Simulation summary

## polar orthorhombic Pca2₁ Hf0.5Zr0.5O2 with Gd on an Hf site paired with a vacant O site at the 180° domain wall on (100), with the tetragonal pattern reversed and the polar layers in register, cations ordered in planes that alternate along c, charge +1, defect at (0, 0, 0) and (0.25, -0.25, 0.25) of the non-polar parent's cell, 3-fold O site, one defect per 51 Å² of wall
HSE06 on r2SCAN+rVV10 geometries results
remark: not checked against measurements; the wall slides freely from some places; uncorrected for its images' field, which can attract the wall
energy of attraction between the defect and the domain wall (negative if they repel): 1.453 eV